Computed values

With r2SCAN-L, we obtain for Pt2Pd2Hg in Immm, No. 71 a DOS within ~0.2 eV of E_F of 1.149 states/eV per atom.
With r2SCAN+SOC, we obtain for Cd5SSe3Te in I4mm, No. 107 a DOS within ~0.2 eV of E_F of 0.089 states/eV per atom.
Calculations on ScCoSi in P4/nmm, No. 129 (on the lattice of LuCoSi) with WC yield a DOS within ~0.2 eV of E_F of 0.708 states/eV per atom.
With HSE06, we obtain for Ti2AuZn in I4/mmm a DOS within ~0.2 eV of E_F of 0.854 states/eV per atom and an average v_F of 4.370 10⁵ m/s.